The nearest metal to an H on metal at an O vacancy holding one H (charge +1) in a-In–Ga–Zn–O with cation ratio In:Ga:Zn = 2:1:2 was studied in r2SCAN ΔSCF (remark: not checked against measurements; a learned potential made the glass; without the cell's charged background, about 0.2 eV higher per unit of positive charge; some sites include a lasting rearrangement of the glass), where its ΔEB(Zn 2p) relative to the Zn average in the defect-free film (mean of 8 sites where the atom is Zn) equals 0.40 eV, its lowest shift in Zn 2p core-electron binding energy (ΔCEBE) among 8 zinc sites, measured from the zinc mean in the defect-free film equals 0.07 eV and its Zn 2p BE shift vs. the defect-free film's Zn mean (highest of 8 sites occupied by Zn) equals 0.68 eV.
A Zn atom (neighbours O at 1.88, 1.95, 2.01 and 2.01 Å; nearest metal Zn at 2.89 Å; 2.44 Å from the defect) at interstitial H (charge +1; as a hydroxyl; nearest metals Zn at 2.4 Å, Zn at 2.4 Å, Zn at 2.4 Å, Ga at 2.6 Å and Zn at 2.8 Å) in amorphous oxide of Ga and Zn in the atomic ratio 1:2 was studied in LAK ΔSCF on r2SCAN geometries (remark: not checked against measurements; a learned potential made the glass; includes a lasting rearrangement of the glass; without the cell's charged background, about 0.2 eV higher per unit of positive charge), where its XPS chemical shift ΔEb of the Zn 2p level relative to its mean in the defect-free film equals -0.41 eV.
A Zn atom (bonded to 4 O at 1.96 to 2.13 Å; 4.1 Å from the defect's centre; 1.3 Å into the amorphous Al2O3 from the interface) at C on O's site with added H (charge +7; 2.8 Å into the amorphous InGaZn4O7 from the interface) in a stack of amorphous Al2O3 on amorphous InGaZn4O7 was studied in r2SCAN ΔSCF on HSE06 geometries (remark: atoms' shifts narrowly missed their lab check; one small model of the interface; includes a wider rearrangement of the stack; an unsure alignment; atoms move off their sites), where its defect-induced shift in the Zn 2p binding energy of the same atom equals 1.95 eV.
A Zn atom (neighbours O at 1.96, 1.96, 2.02 and 2.04 Å; nearest metal Zn at 3.10 Å; 2.66 Å from the defect) at interstitial H (charge +1; as a hydroxyl; nearest metals Zn at 2.4 Å, Zn at 2.4 Å, Zn at 2.5 Å, Zn at 2.6 Å and Zn at 2.7 Å) in amorphous oxide of In and Zn in the atomic ratio 1:5 was studied in HSE06 ΔSCF on r2SCAN geometries (remark: not checked against measurements; a learned potential made the glass; includes a lasting rearrangement of the glass; without the cell's charged background, about 0.2 eV higher per unit of positive charge), where its XPS chemical shift ΔEb of the Zn 2p level relative to its mean in the defect-free film equals -0.38 eV.